First-principles data

Crystal  Symmetry  Theory  Calculated intrusion of empty surface bands into the bulk gap [eV]  Calculated extent of occupied surface states into the band gap [eV]  Calculated energy range of the band gap covered by surface states [eV]
Ga2MgTe4  No. 82  a search for surface states (r²SCAN)  0.00  0.58  0.58
BeSi4O9  Cc  a search for surface states (r²SCAN)  0.07  0.00  0.07